r2SCAN+D4 run on monoclinic ZnBF5 (space group C2/c, #15) finished: calculated widest gap near the Fermi level = 6.069 eV, calculated gap between filled and empty levels = 6.069 eV
HSE06 hybrid DFT run on tetragonal Pt5YAs (space group P4/mmm, #123), Sn_As center, 1 in 4 finished: density of states within about 0.4 eV of the Fermi level = 0.143 states/eV per atom
MACE-MPA-0 (machine-learned potential) run on monoclinic RhSrO4 (space group C2/c, #15) finished: volume = 15.4 Å³/atom
BLYP run on monoclinic Ni2Pt8RuIrSi8 (space group Pm, #6) (remark: doubtful: it includes the strain energy of another functional's geometry) finished: energy of formation = -0.38 eV/atom
r2SCAN meta-GGA run on Sc2InN (space group R-3m), neutral In interstitial, 28-atom cell, from the pure elements finished: defect formation energy = 3.10 eV
OFR2 run on monoclinic Ag6YMg5(001) surface (space group P2/m, #10), 14.2 Å film finished: work function = 4.05 eV
GGA-PBEsol run on tetragonal AlAg2BSe4(100) surface (space group I-4, #82), 8.6 Å film finished: surface energy = 0.62 J/m2
r2SCAN meta-GGA run on orthorhombic Pt2Sr2Sb3As (space group Amm2, #38) (remark: doubtful: the cell and its end members may not have kept one structure) finished: energy of mixing from SrPtAs2 and SrPtSb2 in the Cmcm structure = -4.237 meV/atom
OFR2 run on monoclinic Pt3TeS5 (space group Cm, #8), nanosheet, 2 layers (remark: doubtful) finished: ionization energy = 4.74 eV
SCAN+rVV10 run on orthorhombic RbFr4Br5(100) surface (space group Immm, #71), 5.1 Å film (remark: doubtful: it includes the strain energy of another functional's geometry) finished: surface energy = 0.20 J/m2
DFT-LDA run on Hf2Ir (space group I4/mmm), (001) surface, 10.4 Å film finished: density of states within about 0.2 eV of the Fermi level = 0.901 states/eV per atom
optB88-vdW run on monoclinic Al4Mg2Sr3(010) surface (space group C2/m, #12), 4.8 Å film (remark: doubtful: it includes the strain energy of another functional's geometry) finished: surface energy = 0.65 J/m2
HSE06 hybrid DFT run on monoclinic Ti3Nb2HfC6 (space group C2/m, #12) finished: density of states within about 0.4 eV of the Fermi level = 0.217 states/eV per atom
HSE12s+SOC run on tetragonal Al2Ni2Y (space group I4/mmm, #139) finished: density of states within about 0.2 eV of the Fermi level = 0.514 states/eV per atom
optB88-vdW run on MgScCo4B4 (space group P4/mmm), neutral Sc vacancy, 40-atom cell finished: density of states within about 0.4 eV of the Fermi level = 0.392 states/eV per atom
HSE06 hybrid DFT run on monoclinic PtCa2Si (space group P21/m, #11) finished: volume = 24.7 Å³/atom
WC run on CdV2O6 (space group Amm2) finished: calculated band gap = 1.63 eV
LDA+U run on tetragonal MnBaPF(100) surface (space group P4/nmm, #129), 7.9 Å film finished: work function = 3.05 eV
PET-MAD-S 1.6+D3(BJ) (machine-learned potential) run on Al6AsSb5 (space group Cm), neutral Al vacancy (site 1 of 6), 48-atom cell, from the pure elements finished: defect formation energy = 2.80 eV
GGA-PBEsol run on orthorhombic MnInF3(010) surface (space group Ama2, #40), 13.5 Å film (remark: not the ground state) finished: net moment = 1.00 μB/atom
PET-MAD-S 1.6 (machine-learned potential) run on tetragonal CdCu2GeS4 (space group I-42m, #121), neutral Cu_Cd center, 32-atom cell, from the pure elements finished: defect formation energy = 0.89 eV
GGA-PBEsol run on orthorhombic HgCd4SeTe4(100) surface (space group Imm2, #44), 9.1 Å film finished: calculated smallest direct gap = 1.217 eV
vdW-DF2 run on PbO2, (110) film, about 9 Å thick, with Se for the outermost O finished: electron affinity = 6.13 eV
HSE06 hybrid DFT run on orthorhombic RhZnScO4 (space group Imma, #74), neutral Zn_Sc center, 28-atom cell, from the pure elements (remark: doubtful: it includes the strain energy of another functional's geometry) finished: defect formation energy = 7.17 eV